Calculated properties

ZrSnS2Te2, sheet; PBEsol (remark: doubtful); work function 5.43 eV
Hf5Ru4In(110) surface (No. 123), 6.7 Å film; r2SCAN+SOC; work function 4.35 eV
TiTaAl2C4(010) surface (No. 12), 4.6 Å film; LDA; work function 4.80 eV
BaZnGa(11-20) surface (No. 194), 4.4 Å film; r2SCAN+SOC; work function 2.78 eV
Nb5Mo4Fe(110) surface (No. 123), 9.0 Å film; PBEsol; work function 4.54 eV
Y5PdTe4(100) surface (No. 87), 9.5 Å film; r2SCAN+SOC; work function 2.97 eV
K2OsBr6 (C2/m), (001) surface, 17.8 Å film; vdW-DF-C09; work function 4.93 eV
Zr2NbAg, (110) film, about 7 Å thick; LDA; work function 3.91 eV
CoB(110) surface (No. 141), 4.1 Å film; r2SCAN+rVV10; work function 5.32 eV
Zr2Zn3(001) surface (No. 63), 4.2 Å film; PBEsol; work function 4.01 eV
LiO3 (Imm2), (010) surface, 7.5 Å film; r2SCAN; work function 6.48 eV
V3Ru5(100) surface (No. 55), 10.4 Å film; vdW-DF-C09; work function 3.99 eV